According to r²SCAN, Li2In5 intermetallic in C2/m, monoclinic has a resistivity at 300 K of a square wire 8 nm wide in r2SCAN of 30.0 μΩ cm.
At the harmonic phonons in HSE06 (as a correction to r2SCAN's) level, AlB6BiO18Sr6 in R-3, rhombohedral shows a mean phonon frequency by HSE06 of 474 cm⁻¹, a zero-point energy by HSE06 of 88.2 meV per atom, a lowest phonon among the waves that double the cell (negative if imaginary) by HSE06 of 49 cm⁻¹, a top of the phonon spectrum by HSE06 of 1395 cm⁻¹, a root-mean-square displacement of Sr along one axis at 0 K by HSE06 of 0.0418 Å and a mean force constant of Sr by HSE06 of 109.5 N/m.
According to r²SCAN, indium aluminum nitride (InAl2N3) in Cmc21, orthorhombic has a volume of 11.8 Å³/atom.
At the Boltzmann equation in the hybrid HSE06, with Si's mass set to 87.5 level, erbium silicide (Er4Si3) in I-43d, cubic (temperature: 300, mass of: Si, mass: 87.5) (remark: without scattering by electrons; metallic, and in good metals electrons carry most of the heat; the lattice part leaves out scattering by electrons, so may be too high) shows a mean lattice thermal conductivity at 300 K by the Boltzmann equation in HSE06, with one element's mass changed of 3.34 W/(m K), a lattice thermal conductivity in its best direction at 300 K by the Boltzmann equation in HSE06, with one element's mass changed of 3.34 W/(m K), a lattice thermal conductivity in its worst direction at 300 K by the Boltzmann equation in HSE06, with one element's mass changed of 3.34 W/(m K), a ratio of the best direction's lattice thermal conductivity to the worst's at 300 K by the Boltzmann equation in HSE06, with one element's mass changed of 1.00, a mean lattice thermal conductivity with one isotope of each element at 300 K by the Boltzmann equation in HSE06, with one element's mass changed of 3.37 W/(m K) and a lattice thermal conductivity along a at 300 K by the Boltzmann equation in HSE06, with one element's mass changed of 3.34 W/(m K).
According to r²SCAN, the (30-31) surface plane of Fe3Ni intermetallic in P63/mmc, hexagonal (remark: perhaps lowered by a distortion) has a surface energy of 2.26 J/m2.
According to Boltzmann equation in PET-MAD, on a structure that the potential relaxed and DFT didn't, yttrium gallium telluride (Y5GaTe5) in C2/m, monoclinic (temperature: 300) has a mean width of the phonons, as a share of their frequency, at 300 K by the Boltzmann equation in a learned potential of 1.45 %, a share of the lattice thermal conductivity that is tunnelling between modes at 300 K by the Boltzmann equation in a learned potential of 4.59 %, a share of the heat-carrying phonons' scattering that is by four-phonon collisions at 300 K by the Boltzmann equation in a learned potential of 11.6 % and a free path beyond which half of the heat is carried at 300 K by the Boltzmann equation in a learned potential of 17.7 nm.
At the Boltzmann equation in r2SCAN level, PSiY2 in Cmcm, orthorhombic (remark: without scattering by electrons; metallic, and in good metals electrons carry most of the heat; the lattice part leaves out scattering by electrons, so may be too high) shows a ratio of the best direction's lattice thermal conductivity to the worst's at 300 K by the Boltzmann equation in r2SCAN of 2.56, a lattice thermal conductivity in r2SCAN at 300 K in the worst direction of 6.28 W/(m K) and a mean lattice thermal conductivity at 300 K by the Boltzmann equation in r2SCAN of 12.45 W/(m K).
At the HSE level, lead titanium oxide (PbTi2O6) in Pbcn, orthorhombic (temperature: 300, grain: 20) shows a lattice thermal conductivity along c at 300 K by the Boltzmann equation in HSE06 of 4.56 W/(m K).
According to r²SCAN, the (221) surface plane of zirconium copper phosphide (Zr4CuP) in P4/mcc, tetragonal has a surface energy of 1.93 J/m2.
According to r2SCAN with independent particles and HSE06's gap, at long wavelengths, magnesium titanium oxide (Mg2Ti3O8) in P63mc, hexagonal (gap: HSE06, wavelength: 589, thickness: 500) has a long-wave refractive index by independent particles of 2.10 and a long-wave birefringence by independent particles of 0.229.
According to r²SCAN, Sc5Bi4Te in I4/m has a magnetic moment of 0.00 μB/atom.
According to HSE, B2C2Ca in I4/mcm, tetragonal has a theoretical least direct gap of 1.66 eV.
At the r²SCAN level, the (110) surface plane of nickel arsenide (Ni3As2) in P-4m2, tetragonal (non-spin-polarized) shows a surface energy of 0.50 J/m2.
At the r²SCAN level, NiAsS in P213 (remark: the magnetic order is undecided) shows a largest atomic moment of 0.30 μB, a magnetisation of 0.08 T, a size of the spin polarisation at Fermi level of 26 % and a lead of parallel spins over the best other order of 0.0 meV per magnetic atom.
According to r²SCAN, the (110) surface plane of lithium chromium oxide (Li2CrO4) in Pmn21, orthorhombic (non-spin-polarized) has an ionization potential of 7.37 eV.
According to r²SCAN, Ag2CuS4Sb in I-4, tetragonal (temperature: 300) has a lattice thermal conductivity along c at 300 K by the Boltzmann equation in r2SCAN of 0.56 W/(m K).
At the r²SCAN level, the (102) surface plane of gallium niobium oxide (GaNb3O9) in Pmc21, orthorhombic shows a surface energy of 0.87 J/m2.
According to r2SCAN+rVV10, from the Fermi surface, PdSbTe in P213 has a mean plasma frequency of 3.76 eV.
According to HSE, Sc2GeTe4 in I-42d has a theoretical band gap of 0.68 eV.
At the r2SCAN+rVV10 level, bismuth indium telluride (Bi3InTe4) in R-3m, rhombohedral shows a shear modulus of 13 GPa and a Young's modulus of 35 GPa.
At the HSE level, BaZn2O3 in Immm shows a lattice thermal conductivity in its best direction at 300 K by the Boltzmann equation in HSE06 of 4.08 W/(m K).
At the Boltzmann equation in PET-MAD, on a structure that the potential relaxed and DFT didn't level, Ca2Ta2O7 in Fd-3m (temperature: 300) shows a share of the lattice thermal conductivity that is tunnelling between modes at 300 K by the Boltzmann equation in a learned potential of 18.97 %, a share of the heat-carrying phonons' scattering that is by four-phonon collisions at 300 K by the Boltzmann equation in a learned potential of 20.0 %, a free path beyond which half of the heat is carried at 300 K by the Boltzmann equation in a learned potential of 9.5 nm, a lattice thermal conductivity along a at 300 K by the Boltzmann equation in a learned potential of 3.34 W/(m K), a lattice thermal conductivity along b at 300 K by the Boltzmann equation in a learned potential of 3.34 W/(m K) and a lattice thermal conductivity along c at 300 K by the Boltzmann equation in a learned potential of 3.34 W/(m K).
At the r²SCAN level, the (10-1) ordered Mg0.75Zn0.25O surface in Cm, monoclinic shows a surface energy of 1.41 J/m2.
At the r²SCAN level, Cu2SSnTe2 in Imm2, orthorhombic shows a formation energy of -0.23 eV/atom.